BrITl2 [P63/mmc] | r2SCAN+rVV10 | calculated bandgap 2.16 eV
AlF6LiNa2 [I4122] | r2SCAN+rVV10 | calculated bandgap 7.74 eV
lithium orthoniobate (Li3NbO4) [I-43m] | HSE06 | calculated bandgap 5.65 eV
AlKO7P2 [P21/c] | HSE06 | calculated bandgap 7.40 eV
AsNa2PZn2 [P-6m2] | HSE06 | calculated bandgap 1.40 eV
Ca2ClSb [R-3m] | G0W0 with spin-orbit coupling | calculated bandgap 1.68 eV
AuCuI4K2 [Fmm2] | HSE06 | calculated bandgap 3.31 eV
B2NbO6Rb [Cc] | HSE06 | calculated bandgap 5.20 eV